F at the O position next to a Hf vacancy defect in baddeleyite-type hafnia (charge -3, on the O site with 3 Hf at 2.04 to 2.14 Å, atom: O with 2 Hf at 1.92 to 1.98 Å, 2.2 Å from the defect) was studied in r2SCAN ΔSCF (remark: such values missed their lab check), where its O 1s XPS chemical shift vs. the equivalent site in the defect-free crystal equals -1.56 eV, its ΔE_B(O 1s) relative to the perfect-crystal O site average equals -1.80 eV, its initial-state component of the oxygen 1s XPS chemical shift, referenced to the same crystallographic site in the defect-free host equals -1.44 eV and its final-state relaxation contribution to the O 1s BE shift from the perfect-lattice value at the same site equals -0.12 eV.
Within HSE06 ΔSCF on r2SCAN geometries, Se at the O position in bixbyite indium(III) oxide (charge 0, atom: O with 4 In at 2.09 to 2.25 Å, 4.3 Å from the defect) (remark: such values missed their lab check) is found to have an O 1s binding energy shift with respect to the pristine bulk of 0.33 eV.
An O atom (neighbours Ga at 1.85 Å (which has 4 O), Ga at 1.87 Å (4 O), Ga at 2.03 Å (4 O); 2.97 Å from the defect) at an O vacancy (charge +2; the missing O was bonded to 3 Ga and 1 Zn; nearest metals Ga at 1.9 Å, Zn at 2.4 Å, Ga at 2.4 Å, Ga at 2.5 Å and Ga at 3.2 Å) in amorphous Ga-Zn oxide (Ga:Zn = 5:1) was studied in HSE06 ΔSCF on r2SCAN geometries (remark: not checked against measurements; a learned potential made the glass; without the cell's charged background, about 0.2 eV higher per unit of positive charge), where its XPS chemical shift ΔE_b of the O 1s level relative to its mean in the defect-free film equals 0.65 eV.
Within PBEsol ΔSCF on HSE06 geometries, an O atom (bonded to 1 Si at 1.59 Å and 1 Ga at 1.79 Å with an angle of 121°; 0.7 Å into the amorphous SiO2 from the interface) in a stack of SiO2/GaN(1-100) (remark: atoms' shifts narrowly missed their lab check; one small model of the interface) is found to have an O 1s core-electron binding energy shift (ΔCEBE), with the a-SiO2 interior average set to zero of -1.38 eV, an initial-state O 1s CLS (vs. a-SiO2 interior average) of -0.38 eV and a ΔBE(O 1s) from final-state screening (vs. a-SiO2 interior average) of -1.00 eV.
An O atom (neighbours Zn at 1.90 Å (which has 4 O), Zn at 1.97 Å (4 O), Zn at 2.01 Å (4 O), In at 2.27 Å (6 O)) in a-InGaZnO4 cooled at a rate of 270 × 10¹² K/s (pristine, quenched model 3) was studied in r2SCAN ΔSCF (remark: not checked against measurements; a learned potential made the glass), where its XPS chemical shift ΔE_b of the O 1s level relative to its mean in the defect-free film equals 0.22 eV.
A surface O atom (bonded to 6 La; 1.9 Å below the adsorbate-free surface's top heavy atom) beside the adsorbed product of the step Hf(NMe2)4 → Hf(NMe2)3* + NMe2* on bare (0001)-oriented slab of hexagonal La2O3 (adsorbate coverage of 0.83 per nm²) was studied in PBEsol ΔSCF on r2SCAN+rVV10 geometries (remark: its lab check passed, but had no case like this; the substrate's O line converged slowly; the product may have lower forms; a little less sure, as it converged slowly), where its oxygen 1s core-electron binding energy shift (ΔCEBE) from the same level in the substrate equals -0.25 eV.
An O atom (neighbours Ga at 1.85 Å (which has 3 O), In at 2.10 Å (5 O), In at 2.22 Å (6 O); 2.73 Å from the defect) at an O vacancy holding one H (charge +1; as H on metal; the missing O was bonded to 1 In, 1 Ga and 1 Zn; nearest metals Ga at 1.7 Å, Zn at 1.9 Å, In at 2.9 Å, Zn at 3.5 Å and Ga at 3.5 Å) in amorphous In-Ga-Zn oxide (In:Ga:Zn = 1:2:1) was studied in r2SCAN ΔSCF (remark: not checked against measurements; a learned potential made the glass; includes a lasting rearrangement of the glass; without the cell's charged background, about 0.2 eV higher per unit of positive charge), where its XPS chemical shift ΔE_b of the O 1s level relative to its mean in the defect-free film equals 0.02 eV.
Within r2SCAN ΔSCF on HSE06 geometries, an O atom (bonded to 2 Si at 1.62 to 1.71 Å with an angle of 148°; 1.7 Å from the defect's centre; at the Si/SiO2 interface at the channel's lower face) at a Si dangling bond (backed by two Si and one O) (charge -1; at the Si/SiO2 interface at the channel's lower face) in a stack of HfO2 on (001) Si with a nitrided SiO2 IL (remark: atoms' shifts narrowly missed their lab check; one small model of the interface) is found to have an O 1s XPS peak shift on the binding-energy scale, measured from the mean position inside the defect-free amorphous SiO2 covering the top of the channel of -1.93 eV.